InAlBSb3 (space group P3m1) / DFT-LDA / formation energy: 0.2 eV/atom
Ca2NiPd (space group Fm-3m), on the lattice of Ca2PtPd / HSE (remark: doubtful) / magnetic moment: 0.1 μB/atom
Zn₂CuBS₄ (space group I4̄, no. 82) / HSEsol / electron effective mass: 0.36 m_e
VCu₂TeS₃ (space group Cm, no. 8) / r²SCAN+D3(BJ) (remark: without LO-TO splitting) / highest zone-center phonon: 474 cm-1
PbSn₅Te₆ (space group P3̄1m, no. 162) / r²SCAN / computed band gap: 0.0 eV
GaNiPtLa (space group R3m, no. 160) / PET-OMat-S (machine-learned potential) / elastic constant C44: 21.11 GPa / Poisson's ratio (Hill average): 0.344 / longitudinal speed of sound in a polycrystal: 3.612 km/s / transverse speed of sound in a polycrystal: 1.759 km/s / elastic Debye temperature: 216.8 K
ordered In₀.₂₅Al₀.₇₅As (space group Amm2, no. 38) / GFN1-xTB (tight binding) / volume: 22 Å³/atom
GeSi₂ (space group P3̄m1, no. 164), under 1 GPa pressure / r²SCAN / change in volume: -1.090 %